First-principles data

With r2SCAN+rVV10, we obtain for cubic LaRh₂(110)/rhombohedral RbHoS₂(101̄1) (remark: this method failed a lab check: work of separation) an ideal work of separation (W_sep) of 1.23 J/m2. Calculations on rhombohedral PtTe(0001)/tetragonal Nb₄N₅(001) with r2SCAN+rVV10 yield an ideal work of separation (W_sep) of 1.00 J/m2, a shortest interfacial contact distance of 2.98 angstrom and a contact potential of 1.77 eV. Calculations on hexagonal Ho(0001)/hexagonal CaTa₄O₁₁(112̄0) with r2SCAN+rVV10 (remark: this method failed a lab check: work of separation) yield an ideal work of separation (W_sep) of 2.94 J/m2. Calculations on C2/c Bi2Se3O10(11-1) on F-43m InAs(110) with r2SCAN+rVV10 yield an ideal work of separation (W_sep) of 0.44 J/m2, a shortest interfacial contact distance of 1.77 angstrom and an interface dipole potential step ΔV of 0.62 eV. With r2SCAN+rVV10, we obtain for tetragonal Hf₅Te₄(110)/cubic Ir(100) an ideal work of separation (W_sep) of 3.03 J/m2, a shortest interfacial contact distance of 2.56 angstrom and a contact potential of -2.14 eV. With r2SCAN+rVV10, we obtain for tetragonal CuInSe₂(110)/chalcopyrite MgGeAs₂(110) an ideal work of adhesion of 1.33 J/m2, a shortest interfacial contact distance of 2.35 angstrom and an interfacial dipole shift of 0.13 eV. With r2SCAN+rVV10, we obtain for tetragonal Pt₃Ge(112)/fluorite-type PtIn₂(110) an ideal work of separation (W_sep) of 2.58 J/m2, a shortest interfacial contact distance of 2.49 angstrom and a contact potential of 0.57 eV. Calculations on RuAl(110) on ZrN(110) (rock salt structure) with r2SCAN+rVV10 yield a separation work of 3.40 J/m2, a metal–substrate work of adhesion W_a (not exceeding 2σ_metal) of 3.40 J/m2, a contact angle of 75 deg and a separation between the metal and substrate slabs of 2.01 angstrom.